Calculated properties

Task: estimate the DFT-LDA result for the (010) surface of Ta2VCN2 [Amm2] (17.8 Å film).
Answer: DOS within ~0.2 eV of E_F 0.489 states/eV per atom

Q: What does AM05 give for the (010) surface of CoNiAlAs [Pmc21] (17.1 Å film)?
A: The DOS within ~0.2 eV of E_F is 0.434 states/eV per atom.

Q: What does GGA-PBEsol give for the (11-20) surface of CrN [P-6m2] (6.6 Å film) (remark: doubtful)?
A: The DOS within ~0.2 eV of E_F is 0.941 states/eV per atom.

Task: estimate the GGA-PBE result for monoclinic FeCo2Pt3 [C2/m, monoclinic].
Answer: DOS within ~0.2 eV of E_F 1.086 states/eV per atom, spin polarization near E_F -63.85 % and highest spin magnetic moment among all atomic sites 3.030 μB